{"formula": "hydroxylated rutile SnO2(110), with 4.7 terminal OH and 4.7 bridging OH per nm²", "case": "ordered monolayer of the silanetriol C6H8O3Si (O-H* + R-Si(OH)3 → O-Si(OH)2R* + H2O, R = phenyl), 4.66 molecules per nm², 2 per cell", "xc": "BEEF-vdW on rev-vdW-DF2 geometries", "remark": "not checked against measurements; sensitive to the slab's thickness; the silanes aren't cross-linked; includes a rearrangement of the surface", "reaction energy per molecule (from the uncoated surface and the gas, negative if favourable) [eV]": 0.18}